Calculated properties

Formula & Symmetry & Method & Remark & Result \\
\hline
HfMn2Cu2Zn & Imm2, No. 44 & vdW-DF2 & - & calculated VBM–CBM gap 0.00 eV \\
PdAg7 & Fm-3m, No. 225 & PBEsol & without LO-TO splitting & maximum zone-center phonon frequency (no LO-TO splitting) 188 1/cm \\